First-principles data

rev-vdW-DF2 gives W3MoSe8 [P-6m2] (+0.75% uniaxial strain along [1-100]) an avg. transverse strain εT of -0.151 %.
PBE predicts that RuTiO₄ [P4̄2₁m] (+0.5% uniaxial strain along [001]) has an avg. transverse strain εT of -0.183 %.
r2SCAN gives Ba2ScNbO6 [P4/mmm] (-0.5% uniaxial strain along [110]) an avg. transverse strain εT of 0.125 %.
PBEsol gives Al₄NiPt₃ [R3] (+1% uniaxial strain along [1-100]) an avg. transverse strain εT of -0.317 %.